Calculated properties

We ran r2SCAN meta-GGA on MgCuAl4 (Cmcm) and found that its average QTAIM charge of Mg is 1.57 e, its average QTAIM charge of Cu is -3.24 e and its average QTAIM charge of Al is 0.42 e.
When Mg2NiWO6 (P21/c) is calculated with r2SCAN+U, the average QTAIM charge of Mg is 1.77 e, the average QTAIM charge of Ni is 1.37 e, the average QTAIM charge of W is 3.20 e and the average QTAIM charge of O is -1.35 e.
We ran r2SCAN+rVV10 on CuPt-ordered In2SbAs and found that its average QTAIM charge of In is 0.68 e, its average QTAIM charge of Sb is -0.55 e and its average QTAIM charge of As is -0.81 e.
We ran r2SCAN meta-GGA on Sc4CO (Imma, orthorhombic) and found that its average QTAIM charge of C is -2.45 e and its average QTAIM charge of O is -1.59 e.
When HfGeCl6 (P-31c, trigonal) is calculated with r2SCAN+rVV10, the average QTAIM charge of Hf is 2.47 e, the average QTAIM charge of Ge is 1.21 e and the average QTAIM charge of Cl is -0.61 e.
When Fr2PbBr2Cl2 (I4/mmm, tetragonal) is calculated with r2SCAN+rVV10, the average QTAIM charge of Fr is 0.87 e, the average QTAIM charge of Pb is 1.26 e, the average QTAIM charge of Br is -0.76 e and the average QTAIM charge of Cl is -0.74 e.
When Ca3Zn6Ge5 (Pmmn, orthorhombic) is calculated with r2SCAN meta-GGA, the average QTAIM charge of Ca is 1.39 e, the average QTAIM charge of Zn is 0.04 e and the average QTAIM charge of Ge is -0.88 e.
We ran r2SCAN meta-GGA on LaRhTe (P6_3/mmc, hexagonal) and found that its average QTAIM charge of La is 1.59 e, its average QTAIM charge of Rh is -0.88 e and its average QTAIM charge of Te is -0.70 e.
We ran r2SCAN+U on Cs2Cu2P6O18·8H2O (P-1, triclinic) and found that its average QTAIM charge of Cs is 0.93 e, its average QTAIM charge of Cu is 1.35 e, its average QTAIM charge of H is 0.64 e, its average QTAIM charge of P is 3.86 e and its average QTAIM charge of O is -1.46 e.
We ran r2SCAN meta-GGA on Ca2Au3Ga5 (Ibam) and found that its average QTAIM charge of Ca is 1.45 e, its average QTAIM charge of Au is -1.19 e and its average QTAIM charge of Ga is 0.14 e.
We ran r2SCAN+rVV10 on CsPb2PdBr8 (P-1, triclinic) and found that its average QTAIM charge of Cs is 0.86 e, its average QTAIM charge of Pb is 1.22 e, its average QTAIM charge of Pd is 0.66 e and its average QTAIM charge of Br is -0.49 e.
We ran r2SCAN+rVV10 on Ba4GaBr3 (P2/c) and found that its average QTAIM charge of Ba is 1.22 e, its average QTAIM charge of Ga is -2.05 e and its average QTAIM charge of Br is -0.94 e.
When KTmS2 (R-3m) is calculated with r2SCAN meta-GGA, the average QTAIM charge of K is 0.81 e, the average QTAIM charge of Tm is 1.99 e and the average QTAIM charge of S is -1.40 e.
We ran r2SCAN+rVV10 on Cs4PbU3S12 (Im-3m) and found that its average QTAIM charge of Cs is 0.82 e, its average QTAIM charge of Pb is 1.15 e, its average QTAIM charge of U is 2.16 e and its average QTAIM charge of S is -0.91 e.
We ran r2SCAN meta-GGA on BaPtZnGe2 (I-4m2, tetragonal) and found that its average QTAIM charge of Ba is 1.27 e, its average QTAIM charge of Pt is -0.98 e, its average QTAIM charge of Zn is 0.26 e and its average QTAIM charge of Ge is -0.27 e.
We ran r2SCAN+rVV10 on AgScTe3 (P2_1/m, monoclinic) and found that its average QTAIM charge of Ag is 0.18 e, its average QTAIM charge of Sc is 1.65 e and its average QTAIM charge of Te is -0.61 e.
We ran r2SCAN meta-GGA on HfTiN2 (R-3m, rhombohedral) and found that its average QTAIM charge of Hf is 2.10 e, its average QTAIM charge of Ti is 1.77 e and its average QTAIM charge of N is -1.94 e.
When Ba2CrS3 (Pnma) is calculated with r2SCAN+rVV10, the average QTAIM charge of Ba is 1.45 e, the average QTAIM charge of Cr is 1.10 e and the average QTAIM charge of S is -1.34 e.
We ran r2SCAN+U on FePa(PO4)2 (P-1, triclinic) and found that its average QTAIM charge of Fe is 1.60 e, its average QTAIM charge of Pa is 2.81 e, its average QTAIM charge of P is 3.89 e and its average QTAIM charge of O is -1.52 e.
We ran r2SCAN+rVV10 on Cs2LaPrSe4 (P2/m, monoclinic) and found that its average QTAIM charge of Cs is 0.77 e, its average QTAIM charge of La is 1.86 e, its average QTAIM charge of Pr is 1.90 e and its average QTAIM charge of Se is -1.33 e.
When Sr2PtAg3 (Cm, monoclinic) is calculated with r2SCAN meta-GGA, the average QTAIM charge of Sr is 1.39 e, the average QTAIM charge of Pt is -1.24 e and the average QTAIM charge of Ag is -0.51 e.
We ran r2SCAN meta-GGA on RbNa5Be8O11 (P-1, triclinic) and found that its average QTAIM charge of Rb is 0.83 e, its average QTAIM charge of Na is 0.88 e, its average QTAIM charge of Be is 1.74 e and its average QTAIM charge of O is -1.74 e.
We ran r2SCAN meta-GGA on Ni3CuGe2 (Imma, orthorhombic) and found that its average QTAIM charge of Ni is -0.13 e, its average QTAIM charge of Cu is 0.10 e and its average QTAIM charge of Ge is 0.14 e.
When C34H32N4O8Zn2 (P-1, triclinic) is calculated with r2SCAN+rVV10, the average QTAIM charge of N is -1.22 e, the average QTAIM charge of H is 0.05 e, the average QTAIM charge of Zn is 1.35 e, the average QTAIM charge of C is 0.31 e and the average QTAIM charge of O is -1.26 e.